At the DFT (PBEsol) level, Te substituting for Cl (site 2 of 3) in Li6Cl5Br [P2/m, #10] (site fraction 1/10) shows a lattice constant a of 6.286 angstrom, a b-axis length of 3.667 angstrom, a c-axis length of 9.199 angstrom, an average bond length at the dopant site (6 nearest neighbors) of 2.751 angstrom and a ΔV_atom/V_atom of 5.064 %.
According to rev-vdW-DF2, a neutral W vacancy in MoWSSe3 [P3m1, #156] (24-atom supercell) (remark: doubtful: the moment doesn't fit the electron count, so bands are partly filled on this k-mesh) has a total spin moment m_s of the cell of 0.746 μ_B and a largest atomic spin magnetic moment of 0.070 μ_B.